DFT results

1. Ir2La2Ge2C in C2/m, #12: r²SCAN elastic modulus c46 6.4 GPa
2. Tl2MnSnCl6 in R-3: r2SCAN+U+rVV10 ⟨q_Bader⟩(Tl) 0.78 e, ⟨q_Bader⟩(Mn) 1.46 e, ⟨q_Bader⟩(Sn) 1.36 e, ⟨q_Bader⟩(Cl) -0.73 e
3. Cu4MgY3 in R-3m, #166: r²SCAN wavelength of the dip in R(λ) 430 nm, R_min at the reflectivity dip 31 %
4. MgCaBaAsP in Cmc21, #36: r2SCAN+rVV10 unsigned quadrupole coupling constant (QCC) of Ca 1.61 MHz, maximum calcium nuclear quadrupole resonance (NQR) frequency 0.344 MHz, Mg-site Vzz -1.06 ×10²¹ V/m², asymmetry parameter η of the Mg EFG tensor 0.87, unsigned quadrupole coupling constant (QCC) of Mg 5.09 MHz, maximum magnesium nuclear quadrupole resonance (NQR) frequency 1.37 MHz
5. Mo3Nb4Ti in Pmmm, #47: r²SCAN average Bader volume of Ti 11.7 Å³, average Bader volume of Nb 16.5 Å³, average Bader volume of Mo 19.0 Å³
6. HgCs6Br5 in C2/m, #12: HSE maximum absolute site-projected moment within Hg spheres 0.25 μ_B
7. U2BiCs3S9 in P-3m1, #164: r2SCAN+rVV10 E_f -1.31 eV atom⁻¹
8. BiP4O12 in C2/c, #15: r²SCAN band-gap shift per unit pressure 19.7 meV/GPa, calculated hydrostatic deformation potential of the gap (dE_g/dlnV) -0.81 eV, calculated dE_g^dir/d ln V -3.74 eV, d ln μ/d ln V of the magnetic moment μ 0.06, K 41.1 GPa